Simulation summary

When CdSnBi (C2/m) is calculated with DFT-r2SCAN, the heat of formation is 0.0 eV/atom. When B₂NbNi (Pnma, No. 62) is calculated with DFT-r2SCAN, the volume is 10 Å³/atom. We ran DFT-HSE06 on ordered MgTe₀.₂₅Se₀.₇₅ (P6̄m2, No. 187) and found that its computed minimum direct band gap is 2.10 eV. When Ca₂Hf₃O₁₃Ta₂ (P1, No. 1) is calculated with DFT-HSE06, the computed minimum direct band gap is 5.37 eV. When NaCoF3 (P21/c) is calculated with r2SCAN+U, the magnetic moment per atom is 0.0 Bohr magnetons per atom. We ran r2SCAN+rVV10 on NH4FeSe2 (C2/m) and found that its heat of formation is -0.4 eV/atom. We ran r2SCAN+U on Ac₂MnO₆V (C2/m, No. 12) and found that its crystal density is 8.38 g/cc and its signed distance to the hull of all other phases (positive above) is 6 meV atom⁻¹. We ran DFT-PBE on MgBeF4 (I-4) and found that its magnetic moment per atom is 0.0 Bohr magnetons per atom. When Bi₃Na₃O₈ (Pm, No. 6) is calculated with r2SCAN+D3, the computed minimum direct band gap is 1.92 eV. Experiment gives LuSi (Cmcm) a density of 8.461 g/cm³ (X-ray). We ran DFT-r2SCAN on LuSi (Cmcm, No. 63) and found that its crystal density is 8.50 g/cc, its signed distance to the hull of all other phases (positive above) is -80 meV atom⁻¹, its cohesive energy of the solid is 5.35 eV/atom and its DOS at the Fermi level is 0.42 per eV per atom. We ran DFT-r2SCAN on AsLaMnSe (Pmmn, No. 59) and found that its volume is 25 Å³/atom. When Ag₂C₂KNaO₆ (Cm, No. 8) (gap: HSE06, wavelength: 589, thickness: 500) is calculated with r2SCAN with independent particles and HSE06's gap, where absorption reaches 1 per μm (remark: by direct transitions alone, 0.07 eV above the indirect gap), the absorption onset (α = 1 μm⁻¹) is 2.98 eV.